Calculated properties

crystal & case & functional & remark & Pt 4f7/2 binding energy (referenced to the Fermi level, calibrated to one measured line) [eV] & XPS chemical shift of Pt 4f7/2 from the substrate component [eV] \\
\hline
bare Pt(111) & surface Pt atom (bonded to 9 Pt, and to S of the adsorbate; 0.1 Å above the adsorbate-free surface's top heavy atom) beside intact adsorbed EtSH, coverage 0.94 per nm² & RPBE ΔSCF on r2SCAN+rVV10 geometries & its lab check passed, but had no case like this & 71.50 & 0.44 \\